| formula | system | theory | remark | result |
|---|---|---|---|---|
| cubic yttrium(III) oxide | ($\mathrm{H_{i}}$–$\mathrm{Al_{Y}}$) defect complex, most stable configuration of each charge state | DD-r2SCAN | not checked against measurements | relaxation volume (charge state +1, electron reservoir at the VBM) -8.0 Å³; ΔV$_{rel}$ (q = +1, E$_{F}$ = E$_{C}$) -3.3 Å³; lower bound over defect orientations of the formation energy change per unit tensile biaxial strain in the (001) plane, charge +1, Fermi level at VBM 53 meV/%; biaxial strain coefficient of the defect formation energy ((001) plane, tensile positive), highest value over all orientations, charge state +1, Fermi energy at the valence-band edge 104 meV/%; minimum ∂E$_{form}$/∂ε over orientations, uniaxial tension along [110] with lateral relaxation, charge state +1, Fermi level at E$_{v}$ -25 meV/%; formation energy change per unit tensile strain under [110] uniaxial stress, highest value over orientations, q = +1, E$_{F}$ at the valence band maximum 75 meV/% |
| ($\bar{1}$11) facet of monoclinic HfO$_{2}$ hydroxylated to 2.3 terminal and 2.3 bridging OH sites per nm² | band of the O-H stretch of weakly hydrogen-bonded OH bonded to Hf (one mode per cell) at the reacting site before the step (O)2HfCl2* + H2O → (O)2HfCl(OH)* + HCl (earlier: HfCl4 binds at O-H and loses Cl as HCl, then the grafted group loses Cl as HCl to another O-H), 1.3 nm² surface cell | rev-vdW-DF2 | such values missed their lab check in r2SCAN+rVV10 | harmonic vibrational frequency 3604 cm-1 |
| As_2O≡Ga• near Al$_{2}$O$_{3}$ on cation-terminated In$_{0.5}$Ga$_{0.5}$As(001) | 0.5 Å into the In0.5Ga0.5As from interface 2, the lower cation-terminated (001) face of In0.5Ga0.5As against Al2O3, total charge +1, reaction: Ga-H → bare Ga + H in a nearby bond | DFT (r2SCAN) | one path at one site in one model; the bonds that change differ from those named; the products have a lower arrangement; only H's modes are counted, with one too many at the saddle; not checked against measurements | ZPE correction to E$_{a}$,fwd with ordinary hydrogen (protium) 0.002 eV; zero-point energy correction to the forward activation energy, with deuterium 0.002 eV; zero-point energy correction to the reverse barrier for hydrogen 0.004 eV; ZPE correction to the reverse activation energy (D) 0.003 eV; zero-point energy contribution to ΔE of reaction, with hydrogen -0.001 eV; zero-point energy correction to the reaction energy, with deuterium -0.001 eV |
| amorphous In-Ga-Zn oxide (In:Ga:Zn = 2:1:1) | O atom (neighbours In at 2.13 Å (which has 5 O), In at 2.16 Å (5 O), Ga at 2.20 Å (5 O), In at 2.33 Å (5 O); 2.44 Å from the defect) at an O vacancy (charge +2; the missing O was bonded to 4 In; nearest metals In at 2.1 Å, In at 2.5 Å, In at 2.6 Å, In at 2.7 Å and Zn at 3.6 Å) | DFT (r2SCAN) | not checked against measurements; a learned potential made the glass; without the cell's charged background, about 0.2 eV higher per unit of positive charge; with the core hole its sign may differ | initial-state O 1s core-level binding energy shift relative to the O average in the defect-free film 0.51 eV; initial-state ΔBE(O 1s) vs. the same atom without the defect 0.55 eV |
| amorphous 1:2:1 indium-gallium-zinc oxide | O atom (of a hydroxyl; neighbours Ga at 1.90 Å (which has 4 O), Ga at 1.97 Å (5 O); H at 0.971 Å; 0.97 Å from the defect) at interstitial H (charge +1; as a hydroxyl; nearest metals Ga at 2.4 Å, Ga at 2.4 Å, Zn at 2.4 Å, Ga at 2.7 Å and Zn at 2.8 Å), broadening of 1 eV, energy axis shifted so the ZnO peak matches experiment | r2SCAN with a full core hole | not checked against measurements; a learned potential made the glass | σ$_{abs}$ at the only O K-edge peak 1.70 Mb |
| β-gallia | $\mathrm{v_{Ga}}$, charge +2, spin 3/2, on the Ga site with 4 O at a mean 1.84 Å, about C1 symmetry, nucleus: O with 3 Ga at 1.87 to 2.01 Å, 4.83 Å from the atom with the most spin, mean of 2 alike | hybrid DFT (HSE06) | a lower, rearranged state exists; the state is in doubt; the ground state is unsure | ¹⁷O principal hyperfine coupling constant (smallest in magnitude) 10.8 MHz; ¹⁷O A-tensor eigenvalue of intermediate magnitude 11.0 MHz; principal component of A(¹⁷O) with the largest absolute value -69.1 MHz; core spin-polarisation contribution to A$_{iso}$(¹⁷O) 23.0 MHz |
| clean Mo(110) | surface Mo atom (bonded to 10 Mo, and to O of the adsorbate; 0.1 Å above the adsorbate-free surface's top heavy atom) beside intact adsorbed SiMe3(OEt), θ = 0.89 nm⁻² | r2SCAN on r2SCAN+rVV10 geometries | - | ground-state Bader charge of Mo 0.16 e; QTAIM charge of Mo in the presence of the core hole, including the hole's charge -0.27 e |
| gaseous CH3OCF2CFCF3 | - | ωB97M-V//ωB97X-D3(BJ) | not checked against measurements | adiabatic ionisation energy to the rearranged cation 7.54 eV |